* alpha-quartz silica (P3221), Si monovacancy neighboring Si-site Hf, in its lowest form at each charge: r2SCAN (remark: depends on the cell's size; not checked against measurements) relaxation volume in charge state 0 3.4 Å³, biaxial strain coefficient of the formation energy, (001) plane, tensile strain positive, charge state q = 0 -62 meV/%, dE_f/dε for uniaxial stress ∥ [100] (ε > 0 in tension, q = 0, min. over orientations) -52 meV/%, highest slope of formation energy vs. tensile strain among defect orientations, uniaxial stress along [100], charge 0 -7 meV/%